Simulation summary

1. orthorhombic YP₂O₆F (I2₁2₁2₁): DFT (LDA) formation energy -3.0 eV/atom
2. h-GaTe: r2SCAN+D4 formation energy -0.4 eV/atom; vs lab value: GaTe (C2/m): formation enthalpy = -78 kJ/mol (298 K, calorimetry)
3. trigonal Li₄AgB₂ (P3̄m1): r2SCAN+rVV10 formation energy -0.1 eV/atom
4. Na2AuBi (Cmcm): DFT-r2SCAN formation energy -0.5 eV/atom
5. tetragonal Na₂LiCoF₆ (I4/m): r2SCAN+U formation energy -2.7 eV/atom
6. orthorhombic Sr₂Au₃Zn (Pmm2): r2SCAN+rVV10 formation energy -0.7 eV/atom
7. BiInTeSe2 (R3m): r2SCAN+rVV10 formation energy -0.4 eV/atom
8. TlCrO2 (R-3m): r2SCAN+U+rVV10 formation energy -1.7 eV/atom
9. Ag2CuAsS4 (Pc): DFT-r2SCAN formation energy -0.2 eV/atom
10. orthorhombic Na₂BaPb (Pmmn): r2SCAN+rVV10 formation energy -0.4 eV/atom
11. tetragonal PmRu₂P₂ (I4/mmm): DFT-r2SCAN formation energy -1.1 eV/atom
12. SrCaCu2 (P-6m2): r2SCAN+rVV10 formation energy -0.1 eV/atom